formula & space group & case & method & average electron effective mass [m₀] \\
\hline
ScCsRb$_2$F$_6$ & I4/m, no. 87 & - & DFT (PBEsol) & 0.51 \\
InGa3Al2N6 & R3 & +1.5% biaxial strain in the (0001) plane & DFT-LDA & 0.19 \\